## Q³ α-cristobalite SiO$_{2}$(101) surface (4.9 SiOH nm⁻²), band of the rock of CH3 bonded to C (mixed with the C-C stretch of CH3 bonded to C; rock of CH2 bonded to C and N; the 2nd highest in wavenumber of 7 such; 6 modes per cell) at the reacting site after the step O-H* + Hf(NEt2)4 → O-Hf(NEt2)3* + HNEt2, in-plane cell area of 1.6 nm²
r2SCAN+rVV10 results
remark: not checked against measurements; the product may have lower forms
integrated IR absorption intensity per cell, polarised along the surface normal: 57 km/mol